Computed values

When a neutral vacant N site (site 5 of 5) in ordered Sc$_{0.875}$In$_{0.125}$N (space group Pmmm) (supercell size: 32 atoms, reference: pure elements) is calculated with DFT-r2SCAN, the formation energy is 2.72 eV.
We ran DFT-HSE06 on a (001)-oriented Zr$_4$NbC$_4$ surface (space group I4/m) (thickness t = 4.7 Å) and found that its work function is 3.30 eV.
When BaAgSi (space group P6$_3$/mmc) is calculated with PET-OMAD-S (machine-learned potential), the formation energy is -0.29 eV/atom.
We ran DFT-r2SCAN on the (100) surface of Au2Pd3Sn2 (space group C2/m) (9.0 Å film) and found that its surface energy is 1.13 J/m2.
We ran MACE-MPA-0 (machine-learned potential) on MoW$_5$Fe$_2$S$_8$ (space group P1) and found that its bulk modulus is 95 GPa.
We ran PET-OMat-S (machine-learned potential) on Pb4SnS5 (space group I4/m) (remark: without LO-TO splitting) and found that its highest zone-center phonon frequency is 197 cm-1.
When a (100)-oriented Zr$_8$Au surface (space group I4/mmm) (thickness t = 4.8 Å) is calculated with BEEF-vdW, the work function is 3.56 eV.
When Ti$_3$TaCu$_2$ (space group P4/mmm) is calculated with HSEsol (remark: doubtful: this method may have relaxed the cell to another structure than the given one), the density of states within about 0.4 eV of the Fermi level is 0.759 states/eV per atom.
When a neutral Y antisite on the Au site in YRhAu$_2$ (space group I4/mmm) (supercell size: 36 atoms, reference: pure elements) is calculated with N12 (remark: doubtful: it includes the strain energy of another functional's geometry), the formation energy is -0.08 eV.
We ran DFT-HSE06 on Hf substituting for Ti in TiNi2Sn (space group Fm-3m) (1 in 8) and found that its substitution energy is -0.12 eV.
When a neutral P-on-Al antisite (site 5 of 5) in GaAl5P3As3 (space group Pmm2) (24-atom cell, from the pure elements) is calculated with DFT-r2SCAN, the formation energy is 3.19 eV.
We ran PBEsol+DMFT on angelellite (Fe$_4$As$_2$O$_{11}$) (remark: not the ground state) and found that its largest lasting moment of a d shell in the paramagnet is 4.726 μB and its largest instantaneous moment of a d shell is 4.752 μB.
We ran DFT-HSE06 on Au substituting for Pb (site 4 of 7) in Pb$_7$S$_3$SeTe$_3$ (space group Cm) (1 of 21 replaced) (remark: doubtful: it includes the strain energy of another functional's geometry) and found that its substitution energy is 2.33 eV.
We ran PBEsol+DMFT on a (110)-oriented TiPd$_2$Zn$_3$ surface (space group P4mm) (thickness t = 6.7 Å) and found that its largest lasting moment of a d shell in the paramagnet is 0.685 μB, its largest instantaneous moment of a d shell is 1.825 μB and its mass enhancement of the quasiparticles is 1.336.
We ran AM05 on Sr4AgAu3Bi4 (space group P-43m) (remark: doubtful) and found that its density of states within about 0.4 eV of the Fermi level is 0.121 states/eV per atom.
When Pt$_2$Au$_{19}$Cu$_{14}$ (space group P1) (near pair) is calculated with r2SCAN+SOC (remark: doubtful: it includes the strain energy of another functional's geometry), the interaction energy of the pair (negative for attraction) is 0.002 eV.